Calculated properties

According to PET-OMat-S (machine-learned potential), HfTiNb₂N₄ [P2/m] has an average volume per atom of 10.9 Å^3/atom.